Simulation summary

interstitial O near the a-SiO$_{2}$/a-InGaZnO$_{4}$ interface, 1.2 Å into the amorphous InGaZnO4 from interface 1, bonded to 1 In + 1 O at charge +2, bonded to 2 Ga + 1 In at charge -2 / HISS (remark: one site in one model; the defect moves or rebonds away from this site; not converged with the cell's size; the same calculation in HSE06 missed its lab check) / ε(0/-2) − E$_{VBM}$, a-InGaZnO$_{4}$: 2.41 eV